First-principles data

[r2SCAN] non-crystalline Ga-Zn oxide of metal composition Ga:Zn = 5:1, O atom (bonded to 2 Ga and 1 Zn at 1.81 to 1.94 Å) (the higher in coupling of 2 such), defect-free, quenched sample 5 (remark: such values missed their lab check; a learned potential made the glass): NQCC C_Q for ¹⁷O = 5.68 MHz, quadrupolar asymmetry parameter η_Q = 0.48
[G0W0@ωB97X-D3(BJ)//ωB97X-D3(BJ)] gaseous TaF2Cl3, name: trichlorodifluorotantalum (remark: not checked against measurements): binding energy of occupied level 7, counted from the highest, with levels of like energy grouped = 15.4 eV, binding energy of occupied level 8, counted from the highest, with levels of like energy grouped = 16.3 eV, binding energy of occupied level 9, counted from the highest, with levels of like energy grouped = 17.6 eV, binding energy of occupied level 10, counted from the highest, with levels of like energy grouped = 25.5 eV, binding energy of occupied level 11, counted from the highest, with levels of like energy grouped = 35.8 eV, binding energy of occupied level 12, counted from the highest, with levels of like energy grouped = 36.8 eV
[r2SCAN] Os (P6_3/mmc), point defect C_i, most stable site, C next to 6 Os: Bader charge on C = -0.93 e, QTAIM atomic basin volume of C = 6.6 Å³
[rev-vdW-DF2] α-cristobalite SiO2(101) surface with 4.9 single silanol groups per nm², band of the bend of CH bonded to two C and Hf (mixed with the C-C stretch of CH bonded to two C and Hf; the highest in wavenumber of 6 such; 4 modes per cell) at the reacting site after the step O-H* + HfCp2Cl2 → O-Hf(C5H5)2Cl* + HCl, 1.6 nm² cell (remark: not checked against measurements; the product may have lower forms): absolute IR intensity A per cell (E-field perpendicular to the surface) = 3.2 km/mol
[r2SCAN+rVV10] InN (10-10) surface, otherwise clean, reaction Ga(CH3)2* + H* → GaCH3* + CH4(g) (elimination from an adsorbed fragment; the group's CH3 leaves with the other site's H) at two bonded surface atoms (In-H and N-Ga(CH3)2), 1.61 nm² cell (remark: a carrier lies partly on the slab's underside; the surface rearranged as it relaxed): ΔZPE‡ = -0.07 eV, zero-point correction to ΔE_rxn, to the separated products = 0.06 eV
[r2SCAN ΔSCF on r2SCAN+rVV10 geometries] bare (110)-oriented molybdenum surface, Ta atom (bonded to 4 N, and to Mo of the surface) of intact adsorbed Ta(NtBu)(NEt2)3, coverage 0.65 per nm² (remark: its lab check passed, but had no case like this; its calibration, in a metal, may not carry over; less sure for a transition metal in a compound): BE(Ta 4f7/2) relative to the Fermi edge with single-line experimental calibration = 23.39 eV
[LDA] wurtzite AlN alloyed with B and Gd at 8.33% and 8.33% of the cation sites, respectively, stress-free, one quasi-random Al40B4Gd4N48 cell, uniform polarization reversal through the layered hexagonal structure (remark: the same calculation in r2SCAN+rVV10 missed its lab check; real films switch at far lower fields): theoretical intrinsic coercivity from the steepest slope of the polarization-reversal path, forward = 28.2 MV/cm, ideal coercive field from the steepest point of the switching energy profile, backward = 30.9 MV/cm
[PBEsol] aminated monoclinic HfO2(001), with 3.8 bridging NH2 and 3.8 bridging OH per nm², band of the Hf-O stretch of O bonded to Hf and Mo (mixed with the antisymmetric Hf-N stretch of NH bonded to two Hf and Mo; the higher in wavenumber of 2 such; one mode per cell) at the reacting site after the step N-H* + MoO2Cl2 → N-MoO2Cl* + HCl, 1.1 nm² cell (remark: not checked against measurements; the product may have lower forms; less sure, as it couples to atoms that were held): absolute IR intensity A per cell (E-field perpendicular to the surface) = 0.0 km/mol
[PBEsol] single W adatom on a 1-ML pseudomorphic Zn overlayer on Cu(111) (remark: not checked against measurements; the adatom is only metastable, as it can enter the surface; the adatom is metastable, as it's lower once it enters or rearranges the surface; functionals disagree on its spin; the added element's arrangement is assumed): activation energy for adatom exchange with a surface atom = 1.028 eV
[r2SCAN] non-crystalline In-Ga oxide of metal composition In:Ga = 2:1, O atom (bonded to 1 In and 2 Ga; to 2 In and 2 Ga without the defect; 2.61 Å from the defect) at interstitial H (charge -1; as a hydroxyl; nearest metals In at 2.6 Å, In at 2.6 Å, In at 2.6 Å, Ga at 2.8 Å and In at 2.9 Å) (remark: not checked against measurements; a learned potential made the glass; it may ionize in a larger cell; metals trap two of the electrons, and in HSE06 such forms are almost never as stable as charge +1; without the cell's charged background, about 0.2 eV higher per unit of positive charge; with the core hole its sign may differ): O 1s XPS binding energy shift (initial-state approximation) referenced to the mean of all O sites in the defect-free film = -0.81 eV, initial-state ΔBE(O 1s) vs. the same atom without the defect = -1.08 eV
[LAK on r2SCAN geometries] non-crystalline In-Ga oxide of metal composition In:Ga = 1:1, O atom (bonded to 3 Ga; 2.68 Å from the defect) at an O vacancy (charge 0; the missing O was bonded to 1 In and 2 Ga; nearest metals Ga at 1.4 Å, In at 1.9 Å, Ga at 2.2 Å, In at 3.6 Å and Ga at 3.7 Å) (remark: such values missed their lab check; a learned potential made the glass; the sign means little, as η is near 1): NQCC C_Q for ¹⁷O = -4.93 MHz
[DD-r2SCAN] 3C-SiC (F-43m), B on C's site, net spin 2 μB at charge +1 and 1 μB at charge 0: donor level (+/0) above E_v = 0.30 eV, donor level (+/0) below E_c = 2.30 eV
[r2SCAN+rVV10] Si(100)-(2×1), with one OH and one H on each dimer, and every OH on the same side of the row, C atom (in a molecule with no bond to the surface; bonded to 2 O and C) of intact adsorbed EtCOOH, coverage 0.85 per nm² (remark: the surface is metastable, as it has a lower form; at best metastable, as a reacted form is lower): shortest C–O bond = 1.22 Å, longest C–O bond length = 1.32 Å, C–C bond length = 1.50 Å, height h above the top non-H atom of the adsorbate-free slab = 1.3 Å
[RPBE//rev-vdW-DF2] the reaction Ru(dmpd)2* → Ru(dmpd)* + dmpd* on Ru(0001) precovered with 7.5 NH per nm², 1.59 nm² cell, dmpd: 2,4-dimethylpentadienyl (remark: the layer has a lower arrangement that the search missed; the saddle has no imaginary mode on a rigid slab; the saddle is mainly another motion than the bond's breaking; the reactant is unbound in this method, so this means little): activation energy (E_a) relative to the adsorbed reactant state = 3.13 eV
[detailed balance with unit sticking on optB88-vdW//rev-vdW-DF2] SiFI3(ads) on HfSi(210) (Si-term., b < c < a) (remark: the same calculation in rev-vdW-DF2 missed its lab check on binding energies; an adsorbate has partly split; some starts fell apart, so it may be short-lived): base-10 logarithm of the desorption rate constant in s⁻¹ at 200 °C = -13.6, base-10 logarithm of the desorption rate constant in s⁻¹ at 300 °C = -8.4, base-10 logarithm of the desorption rate constant in s⁻¹ at 400 °C = -4.8
[ωB97M-V/C-PCM//B3LYP-D4] the aqueous cleavage of the Sn-O bond of Sn(OH)3-OSn(OH)3 (a cluster model of SnO2) by H3PO4, 4 further explicit waters, etchant at 1 mol/L, a path on which the metal first binds the new group (remark: this method missed its lab check; rough, as its top isn't a saddle; the metal has fewer neighbors than in many solids, so may react far more easily than its film; the metal may hold too few waters; ωB97M-V's barriers on metals are below measured ones; forms with a further bridge, which can be much lower, were left out): free energy of activation ΔG_act (25 °C, max. rise from reactants or any prior minimum) = 55.2 kJ mol⁻¹, log10 of the reaction rate per bond in 1/s from the Eyring equation at 25 °C with 1 M etchant = 3.1